WOF* → WF* + O* on Si-terminated tetragonal WSi₂(112) with 9.6 O/nm² preadsorbed, 1.24 nm² cell by r²SCAN+rVV10//rev-vdW-DF2 (remark: the same calculation in rev-vdW-DF2 missed its lab check on clean surfaces' barriers; the surface itself rearranges; the layer rearranges into a higher form than its reference, and a lower one may exist; the layer has a lower arrangement that the search missed; the barrier may be too high, as the path starts above the reactants' lowest state; the saddle has no imaginary mode on a rigid slab; the search may have missed a lower arrangement of the layer; may include a further rebuilding of the surface; the barrier may be too low, as DFT didn't follow the whole path) → activation energy from the adsorbed reactant 2.13 eV
molybdenum disilicide (MoSi₂) (space group I4/mmm), S at a vacancy trap on the Mo sublattice, S next to 5 Si by DFT (r2SCAN) → minimum S-Si distance 2.08 Å, S offset from the closest perfect-lattice Mo position (a vacancy) 0.85 Å
H-covered Si₀.₅Ge₀.₅(100) surface (2×1, 1 H on each dimer atom), etch step (*Ge)2(*SiH)Ge• + FNO(g) → (*Ge)2(*SiH)GeF + NO(g) (the dangling bond taking F from FNO), 1.22 nm² cell by r²SCAN+rVV10 (remark: not checked against measurements; one random arrangement of the alloy) → ΔE (separated reactants → adsorbed products) -2.16 eV
GaN (space group P63mc), recoiling N atom, wurtzite structure, bonded to 4 Ga, 192-atom cell at 0 K, kicked about 3° off [11-20], 38° from pointing at a bonded neighbour, on a line that passes 0.2 Å from the N atom 3.2 Å ahead by r²SCAN molecular dynamics (remark: may be off, as a trajectory didn't conserve energy well) → largest single-atom E_kin excluding the struck atom, following a recoil of 14.3 eV 1.2 eV
the aqueous cleavage of the Ga-O bond of GaF2(H2O)-OGa(OH)2(H2O) (a cluster model of Ga2O3) by F⁻, 3 further explicit waters, etchant at 1 mol/L, a path on which the metal first binds the new group by LC-ωPBE-D3(BJ)/SMD//B3LYP-D4 (remark: this method missed its lab check; the change with temperature is unreliable; the metal has fewer neighbors than in many solids, so may react far more easily than its film; the metal may hold too few waters; ωB97M-V's barriers on metals are below measured ones; forms with a further bridge, which can be much lower, were left out) → log10(k_Eyring/s⁻¹) per bond at 80 °C with 1 mol/L etchant 7.6
H loss from adsorbed SiH₃N(CH₃)₂ to give SiH₂N(CH₃)₂* and H* on the Co/Si termination of CoSi(100) after preadsorption of 8.5 Cl atoms nm⁻², 1.17 nm² cell by harmonic transition-state theory on rev-vdW-DF2 (remark: this method missed its lab check on clean surfaces' barriers; the surface itself rearranges; the layer rearranges into a higher form than its reference, and a lower one may exist; any barrier to entering the layer is left out; may be too fast, as any rise to the separated fragments isn't counted) → log10 of the reactive sticking coefficient at 300 °C, neglecting site blocking by the layer -7.6
amorphous InGaZnO_x (In/Ga/Zn molar ratio 2/1/3), O atom (bonded to 1 In and 3 Zn; 2.88 Å from the defect) at interstitial H (charge -1; as a hydroxyl; nearest metals Zn at 2.5 Å, Zn at 2.6 Å, Zn at 2.6 Å, Ga at 2.7 Å and In at 2.7 Å) by DFT (r2SCAN) (remark: not checked against measurements; a learned potential made the glass; it may ionize in a larger cell; metals trap two of the electrons, and in HSE06 such forms are almost never as stable as charge +1; without the cell's charged background, about 0.2 eV higher per unit of positive charge; with the core hole its sign may differ) → initial-state O 1s core-level binding energy shift relative to the O average in the defect-free film 0.21 eV, change in the atom's initial-state O 1s binding energy on introducing the defect 0.04 eV
C on Si's site near the interface of Al2O3 on 4H-SiC(0001), 1.0 Å into the 4H-SiC from interface 1, the Si face, (0001), of 4H-SiC against Al2O3, at a site bonded to 3 C + 1 O by DFT (r2SCAN) (remark: one site in one model; includes a wider rearrangement of the stack; the same calculation in HSE06 missed its lab check) → disproportionation energy U_eff for 2 D^q → D^(q+1) + D^(q−1), q = +1 0.04 eV, disproportionation energy U_eff for 2 D^q → D^(q+1) + D^(q−1), q = 0 3.50 eV
H-transfer step from adsorbed CH₃CCH to the Ir(100) surface, CH₃CCH* → CH₂CCH* + H* by rev-vdW-DF2 (remark: not checked against measurements) → reaction energy relative to isolated adsorbed species, without coadsorbate interactions -0.16 eV
the reaction RuOF4* → RuF4* + O* on Ru(0001) precovered with 11.8 H per nm², 1.02 nm² cell by r²SCAN+rVV10//rev-vdW-DF2 (remark: the same calculation in rev-vdW-DF2 missed its lab check on clean surfaces' barriers) → activation energy from the adsorbed reactant 0.32 eV, E_TS relative to the gas-phase reactant -3.33 eV, E_TS(covered) − E_TS(clean), both relative to the gas phase 2.04 eV
diamond(111) surface with a full monolayer of H, one per top C atom, etch step (*C)3CH + CF3(g) → (*C)3C• + CHF3(g) (CF3• taking H), 0.88 nm² cell by r²SCAN+rVV10 (remark: not checked against measurements) → adsorption energy of the pre-reaction complex (negative if exothermic) -0.20 eV, ΔE_rxn with reactants and products at infinite separation -0.25 eV, ΔE (separated reactants → adsorbed products) -0.55 eV, energy required to desorb the volatile reaction product 0.30 eV
perovskite BaZrO₃ with 1 Al substituting for Zr and 1 H interstitial per 8 formula units, lowest arrangement found, stress-free, space group Pm, pseudocubic axes a ≤ b ≤ c, single domain at 0 K and fixed strain by r²SCAN+rVV10 with PBEsol's Born charges and ε∞ (remark: this method missed its lab check; functionals disagree on whether it's polar; its symmetry isn't settled) → smallest principal value of the zero-frequency dielectric tensor 39.9, middle eigenvalue of the static dielectric tensor 43.2, maximum principal static relative permittivity 43.7
zinc and zirconium co-doped AlN, hexagonal BN-like polymorph with planarity enforced, 16.7% and 16.7% of cation sites respectively, clamped to the wurtzite phase's (0001) plane at -2% biaxial strain, one quasi-random Al32Zn8Zr8N48 cell by DFT (r2SCAN) (remark: not checked against measurements) → energy above the wurtzite film 444.9 meV per formula unit
a 6-atom W cluster on hydroxylated α-Al2O3(0001), with 15.3 bridging OH per nm², lowest form found, unreacted with the surface by r²SCAN+rVV10 (remark: this method missed its lab check; the intact adatom is only metastable; rests on an intact structure that is metastable against reacting with the surface) → binding energy per atom relative to isolated adatoms (positive = bound) 3.86 eV
gas-phase dissociative electron attachment e⁻ + MgH(NEt2) → MgH⁻ + NEt2 by ωB97M-V//ωB97X-D3(BJ) (remark: not checked against measurements) → thermochemical threshold at 0 K 2.25 eV
As substituting for W in free-standing monolayer 2H-WS₂ by r²SCAN+rVV10 (remark: such values missed their lab check) → (1−/2−) CTL above the VBM 2.50 eV, (1−/2−) CTL below the CBM -0.53 eV, (-1/-2) transition level referenced to vacuum -3.45 eV
the gas-phase oxidative addition WCp2 + SiH2Cl2 → WH(SiHCl2)Cp2 by transition-state theory with Eckart tunneling on PBE0-D3(BJ)//ωB97X-D3(BJ) (remark: the same calculation in ωB97M-V missed its lab check on rates; part of the path wasn't followed, so the barrier may be higher; needs a change of spin, so may be far slower; overstated, as the saddle lies below the reactants; may be far slower at low pressure; strong spin-orbit coupling is left out) → triplet-channel log₁₀[k_∞(100 °C)/(cm³ molecule⁻¹ s⁻¹)] -13.4, triplet-channel log₁₀[k_∞(200 °C)/(cm³ molecule⁻¹ s⁻¹)] -13.7, triplet-channel log₁₀[k_∞(300 °C)/(cm³ molecule⁻¹ s⁻¹)] -13.9, triplet-channel log₁₀[k_∞(400 °C)/(cm³ molecule⁻¹ s⁻¹)] -14.0
amorphous InGaO_x (In/Ga = 1/1), In atom (bonded to 5 O; 3.31 Å from the defect) at interstitial H (charge -1; as H on metal; nearest metals Ga at 1.5 Å, Ga at 1.7 Å, Ga at 2.9 Å, In at 3.0 Å and In at 3.3 Å) by DFT (r2SCAN) (remark: not checked against measurements; a learned potential made the glass; usually not the lowest form at this charge; without the cell's charged background, about 0.2 eV higher per unit of positive charge; with the core hole its sign may differ) → initial-state In 1s core-level binding energy shift relative to the In average in the defect-free film 0.06 eV, change in the atom's initial-state In 1s binding energy on introducing the defect 0.16 eV
the gas-phase dissociative ionization e⁻ + Ti(OMe)4(OMe2) → Ti(OMe)3(OMe2) + OCH3⁺ (rearranged) + 2 e⁻ by ωB97M-V//ωB97X-D3(BJ) (remark: not checked against measurements) → thermochemical threshold at 0 K 10.93 eV
added carbon atom in amorphous Al₆₀Ti₄₀, in one cell, at the most stable site, with nearby atoms Ti 2.00, Ti 2.03, Al 2.14, Ti 2.15, Ti 2.18, Ti 2.25 Å away, without zero-point energy by DFT (r2SCAN) (remark: not checked against measurements; a learned potential made the glass) → solution energy at the most stable site per atom, relative to diamond -1.00 eV
otherwise hydrogen-saturated 2×1 germanium (001) surface, band of the twist of BH2 bonded to two Ge (mixed with the wag of H bonded to B and Ge; one mode per cell) at the reacting site after the step B2H6(g) → BH3* + BH3(g) (at the two atoms of one dimer (bare Ge and bare Ge)), 2.6 nm² cell by DFT (PBEsol) (remark: not checked against measurements; the product may have lower forms) → per-cell infrared absorption intensity for light polarized normal to the surface 0.0 km/mol
Ag_i in amorphous Ta₂N, relaxed from the largest voids, mean over sites by PBEsol on r²SCAN geometries (remark: the same calculation in r2SCAN missed its lab check; a learned potential made the glass; other atoms move most in some hops; an estimate, as the glass settled further at some sites; single hops understate the barrier to diffusion) → saddle-point energy of the lowest-barrier hop relative to bulk Ag 3.28 eV
beta-silicon nitride, substitutional Sr on the Si site (Sr_Si), charge -2, Sr relaxed off the site, like an interstitial beside a vacancy by DFT (PBEsol) (remark: its small supercell probably lowers the symmetry) → interatomic distance between Sr and the closest of the nitrogen atoms neighboring it or its unrelaxed position 2.34 Å, Sr–N stretching force constant for the nearest N among the neighbors of Sr and of its initial site 5.8 eV/Å², d(Sr–N) for the 2nd–3rd closest N neighboring Sr or its starting site 2.46 Å, longitudinal force constant between Sr and each of the 2nd to 3rd nearest N atoms neighboring it or its starting site 2.9 eV/Å², strontium–nitrogen separation for the 4th closest N in the combined coordination environment of Sr and its unrelaxed site 2.51 Å, Sr–N bond-stretching force constant (4th closest N atom among the neighbours of Sr and of its original site) 2.7 eV/Å²
amorphous InGaZnO_x (In/Ga/Zn molar ratio 5/1/6), O atom (bonded to 1 In, 1 Ga and 1 Zn at 1.84 to 2.15 Å), defect-free, quenched sample 6 by HSE06 on r²SCAN geometries (remark: such values missed their lab check; a learned potential made the glass) → C_Q(¹⁷O) 3.20 MHz
pristine Re(0001), ordered monolayer of the thiol C10H5F17S (R-SH → RS* + ½ H2, R = 1H,1H,2H,2H-perfluorodecyl), 3.05 molecules per nm², 1 per cell by r²SCAN+rVV10 on rev-vdW-DF2 geometries (remark: this kind of calculation missed its lab check; such changes were mostly too negative) → change in work function after coating (Δφ) -0.32 eV
gaseous NCl3, name: nitrogen trichloride by binary-encounter-Bethe (BEB) theory on G0W0 levels//ωB97X-D3(BJ) (remark: not checked against measurements) → k_ion (Maxwellian electrons, k_BT = 2 eV) 2e-16 m³/s, k_ion (Maxwellian electrons, k_BT = 3 eV) 2e-15 m³/s, k_ion (Maxwellian electrons, k_BT = 5 eV) 1.4e-14 m³/s, k_ion (Maxwellian electrons, k_BT = 10 eV) 7.9e-14 m³/s
rutile (titanium dioxide), substitutional Ni on the Ti site (Ni_Ti), net spin 1 μB at charge +1 and 0 μB at charge 0 by HISS (remark: one charge is never the lowest (negative U); the spin is unsure; the same atoms are lower as another defect; depends on the cell's size) → mass-weighted atomic displacement between the relaxed +1 and 0 charge states 2.91 amu^½ Å, largest atomic displacement between the +1 and 0 charge states 0.25 Å
amorphous Ga-Zn oxide (Ga:Zn = 1:2), O atom (bonded to 1 Ga and 2 Zn at 1.82 to 1.96 Å) (the lower in coupling of 2 such), defect-free, quenched sample 5 by DFT (r2SCAN) (remark: such values missed their lab check; a learned potential made the glass) → C_Q(¹⁷O) 4.81 MHz, η_Q 0.61
amorphous InZnO_x (In/Zn = 1/1), Zn atom (bonded to 4 O; 3.99 Å from the defect) at interstitial H (charge -1; as H on metal; nearest metals Zn at 1.6 Å, Zn at 1.6 Å, In at 2.9 Å, In at 2.9 Å and In at 3.2 Å) by LAK on r²SCAN geometries (remark: such values missed their lab check; a learned potential made the glass; usually not the lowest form at this charge; includes a lasting rearrangement of the glass) → nuclear quadrupole coupling constant C_Q of ⁶⁷Zn 24.9 MHz
TS1 for cleavage of the Si–N bond of Si(OH)₃–NHSiH₃ (silicon nitride cluster model) by aqueous H₃PO₄, no further explicit waters, etchant at 1 mol/L, associative path; at this point: Si-O forms by B3LYP-D4/C-PCM → interatomic distance r(Si-N) for the bond to the departing group 1.829 Å, absolute value of the imaginary frequency 57 cm-1, length of the partially formed Si-O bond 2.957 Å, angle between the forming bond and the leaving-group bond 166 °
amorphous InGaZnO_x (In/Ga/Zn molar ratio 1/1/4), O atom (bonded to 2 In and 2 Zn at 1.94 to 2.20 Å), defect-free, quenched sample 5 by DFT (r2SCAN) (remark: such values missed their lab check; a learned potential made the glass) → C_Q(¹⁷O) 3.37 MHz, η_Q 0.54
protonolysis reaction BCl₃(g) + CH₃C(O)OH(g) → BCl₂OC(CH₃)(O)(g) + HCl(g) by transition-state theory with Eckart tunneling on PBE0-D3(BJ)//ωB97X-D3(BJ) (remark: the same calculation in ωB97M-V missed its lab check on rates; overstated, as the saddle lies below the reactants) → log10 of the bimolecular rate constant in cm³/(molecule·s) at 100 °C (high-pressure limit) -11.8, log10 of the bimolecular rate constant in cm³/(molecule·s) at 200 °C (high-pressure limit) -12.3, log10 of the bimolecular rate constant in cm³/(molecule·s) at 300 °C (high-pressure limit) -12.7, log10 of the bimolecular rate constant in cm³/(molecule·s) at 400 °C (high-pressure limit) -12.9